DFT results

Formula & Space group & System & Functional & Result \\
\hline
FeCoNi2 & I4/mmm & - & DFT (r2SCAN) & magnetic moment 1.49 μB/atom \\
Sc6SeS4 & C2/m & - & DFT (r2SCAN) & maximum zone-center phonon frequency without the nonanalytic correction 353 1/cm \\
LiGe$_{3}$N$_{4}$ & Imm2 & - & r2SCAN+rVV10 & ρ$_{calc}$ 4.54 g/cm^3; energy above the convex hull of competing phases 140 meV/atom; crystal binding energy relative to isolated atoms 4.41 eV/atom \\
lead zirconium titanium oxide (Pb$_{4}$Zr$_{3}$TiO$_{12}$) & Pm & - & HSEsol & theoretical electronic band gap E$_{g}$ with SOC included 3.57 eV; ρ$_{calc}$ 8.09 g/cm^3; energy above the convex hull of competing phases 41 meV/atom \\
rock-salt TaC & Fm-3m & spin-orbit: if heavy & the bands' velocities (r2SCAN, with PBEsol's spin-orbit correction) & r²SCAN intraband plasma frequency with spin-orbit coupling correction, if any 8.40 eV \\
thulium palladium silicide (Tm$_{2}$PdSi$_{3}$) & P6/mmm & - & r2SCAN, with a core hole & average Pd 3d5/2 binding energy (core-hole method) 337.41 eV; site-to-site spread in Pd 3d5/2 binding energy (max − min) 0.00 eV \\
zinc bismuth antimonide (Zn$_{4}$BiSb$_{7}$) & P2$_{1}$ & temperature: 600, bands: hse06, carriers: electrons, doping: 19 & r2SCAN's bands fitted to HSE06's (with spin-orbit coupling) & energy gap E$_{g}$ of the band structure used, at the HSE06+SOC level 1.02 eV \\
silver copper gold oxide (Ag$_{3}$Cu$_{8}$AuO$_{6}$) & C2/m & - & r2SCAN+U & ρ$_{calc}$ 7.14 g/cm^3; energy above the convex hull of competing phases 110 meV/atom \\